Computed values

Task: estimate the r²SCAN result for amorphous W79Si21 (remark: a learned potential made the glass; some cells are partly ordered).
Answer: specific heat capacity in the harmonic approximation at 100 K 0.103 J/g·K, specific heat capacity in the harmonic approximation at 150 K 0.127 J/g·K, specific heat capacity in the harmonic approximation at 200 K 0.140 J/g·K, specific heat capacity in the harmonic approximation at 250 K 0.148 J/g·K, specific heat capacity in the harmonic approximation at 300 K 0.153 J/g·K and specific heat capacity in the harmonic approximation at 400 K 0.158 J/g·K

Q: What does r2SCAN+rVV10 give for amorphous Al₂O₃-doped ZrO₂ (13.6 mol% Al₂O₃) (remark: a learned potential made the glass)?
A: The specific heat capacity in the harmonic approximation at 500 K is 0.597 J/g·K and the specific heat capacity in the harmonic approximation at 600 K is 0.619 J/g·K.

Q: What does r2SCAN+rVV10 give for amorphous SiO₂-P₂O₅-BaO (19.9 mol% BaO and 17 mol% P₂O₅, balance SiO₂) (remark: a learned potential made the glass)?
A: The specific heat capacity in the harmonic approximation at 500 K is 0.747 J/g·K and the specific heat capacity in the harmonic approximation at 600 K is 0.793 J/g·K.

Task: estimate the r2SCAN+rVV10 result for amorphous Se₅₄Sb₂₇Si₁₉ (remark: a learned potential made the glass).
Answer: specific heat capacity in the harmonic approximation at 100 K 0.202 J/g·K, specific heat capacity in the harmonic approximation at 150 K 0.241 J/g·K, specific heat capacity in the harmonic approximation at 200 K 0.263 J/g·K, specific heat capacity in the harmonic approximation at 250 K 0.276 J/g·K, specific heat capacity in the harmonic approximation at 300 K 0.285 J/g·K and specific heat capacity in the harmonic approximation at 400 K 0.294 J/g·K

Q: What does r2SCAN+rVV10 give for amorphous Hf61Zr32Y7 oxide (remark: a learned potential made the glass)?
A: The specific heat capacity in the harmonic approximation at 100 K is 0.131 J/g·K, the specific heat capacity in the harmonic approximation at 150 K is 0.199 J/g·K, the specific heat capacity in the harmonic approximation at 200 K is 0.252 J/g·K, the specific heat capacity in the harmonic approximation at 250 K is 0.292 J/g·K, the specific heat capacity in the harmonic approximation at 300 K is 0.320 J/g·K and the specific heat capacity in the harmonic approximation at 400 K is 0.357 J/g·K.

Task: estimate the r2SCAN+rVV10 result for amorphous HfO₂-ZrO₂-Al₂O₃ (26 mol% ZrO₂ and 4.2 mol% Al₂O₃, balance HfO₂) (remark: a learned potential made the glass).
Answer: specific heat capacity in the harmonic approximation at 100 K 0.127 J/g·K, specific heat capacity in the harmonic approximation at 150 K 0.193 J/g·K, specific heat capacity in the harmonic approximation at 200 K 0.246 J/g·K, specific heat capacity in the harmonic approximation at 250 K 0.285 J/g·K, specific heat capacity in the harmonic approximation at 300 K 0.315 J/g·K and specific heat capacity in the harmonic approximation at 400 K 0.352 J/g·K

Task: estimate the r²SCAN result for amorphous Ni₅₉Zr₃₄Cu₇ (remark: a learned potential made the glass).
Answer: specific heat capacity in the harmonic approximation at 100 K 0.229 J/g·K, specific heat capacity in the harmonic approximation at 150 K 0.287 J/g·K, specific heat capacity in the harmonic approximation at 200 K 0.314 J/g·K, specific heat capacity in the harmonic approximation at 250 K 0.328 J/g·K, specific heat capacity in the harmonic approximation at 300 K 0.336 J/g·K and specific heat capacity in the harmonic approximation at 400 K 0.345 J/g·K

Q: What does r2SCAN+rVV10 give for amorphous Se₆₃Ge₃₇ (remark: a learned potential made the glass)?
A: The specific heat capacity in the harmonic approximation at 100 K is 0.220 J/g·K, the specific heat capacity in the harmonic approximation at 150 K is 0.265 J/g·K, the specific heat capacity in the harmonic approximation at 200 K is 0.288 J/g·K, the specific heat capacity in the harmonic approximation at 250 K is 0.300 J/g·K, the specific heat capacity in the harmonic approximation at 300 K is 0.307 J/g·K and the specific heat capacity in the harmonic approximation at 400 K is 0.315 J/g·K.

Task: estimate the r²SCAN result for amorphous Fe55B19P18Zr8 (remark: a learned potential made the glass).
Answer: specific heat capacity in the harmonic approximation at 500 K 0.509 J/g·K and specific heat capacity in the harmonic approximation at 600 K 0.519 J/g·K

Q: What does r2SCAN+rVV10 give for amorphous ZnO-Ga₂O₃-Al₂O₃ (18.8 mol% Ga₂O₃ and 11 mol% Al₂O₃, balance ZnO) (remark: a learned potential made the glass)?
A: The specific heat capacity in the harmonic approximation at 500 K is 0.619 J/g·K and the specific heat capacity in the harmonic approximation at 600 K is 0.640 J/g·K.

Q: What does r2SCAN+rVV10 give for amorphous Ta₂O₅-Al₂O₃-HfO₂ (29 mol% Ta₂O₅ and 23.7 mol% Al₂O₃, balance HfO₂) (remark: a learned potential made the glass)?
A: The specific heat capacity in the harmonic approximation at 100 K is 0.133 J/g·K, the specific heat capacity in the harmonic approximation at 150 K is 0.200 J/g·K, the specific heat capacity in the harmonic approximation at 200 K is 0.254 J/g·K, the specific heat capacity in the harmonic approximation at 250 K is 0.296 J/g·K, the specific heat capacity in the harmonic approximation at 300 K is 0.329 J/g·K and the specific heat capacity in the harmonic approximation at 400 K is 0.372 J/g·K.

Q: What does r²SCAN give for amorphous Fe56Co27B17 (remark: a learned potential made the glass)?
A: The specific heat capacity in the harmonic approximation at 500 K is 0.482 J/g·K and the specific heat capacity in the harmonic approximation at 600 K is 0.490 J/g·K.

Task: estimate the r2SCAN+rVV10 result for amorphous HfO₂-Al₂O₃-TiO₂ (17.6 mol% Al₂O₃ and 12.9 mol% TiO₂, balance HfO₂) (remark: a learned potential made the glass).
Answer: specific heat capacity in the harmonic approximation at 500 K 0.419 J/g·K and specific heat capacity in the harmonic approximation at 600 K 0.435 J/g·K

Q: What does r2SCAN+rVV10 give for amorphous Ga₂O₃-GeO₂-In₂O₃-ZnO (20.4 mol% Ga₂O₃, 20.4 mol% In₂O₃ and 18.3 mol% ZnO, balance GeO₂) (remark: a learned potential made the glass)?
A: The specific heat capacity in the harmonic approximation at 500 K is 0.526 J/g·K and the specific heat capacity in the harmonic approximation at 600 K is 0.544 J/g·K.

Q: What does r2SCAN+rVV10 give for amorphous Si68C22O10 at 2.239 g/cm³ (remark: a learned potential made the glass)?
A: The specific heat capacity in the harmonic approximation at 100 K is 0.259 J/g·K, the specific heat capacity in the harmonic approximation at 150 K is 0.435 J/g·K, the specific heat capacity in the harmonic approximation at 200 K is 0.574 J/g·K, the specific heat capacity in the harmonic approximation at 250 K is 0.679 J/g·K, the specific heat capacity in the harmonic approximation at 300 K is 0.758 J/g·K and the specific heat capacity in the harmonic approximation at 400 K is 0.863 J/g·K.

Q: What does r²SCAN give for amorphous Fe₅₀B₂₆Co₂₄ (remark: a learned potential made the glass)?
A: The specific heat capacity in the harmonic approximation at 500 K is 0.518 J/g·K and the specific heat capacity in the harmonic approximation at 600 K is 0.529 J/g·K.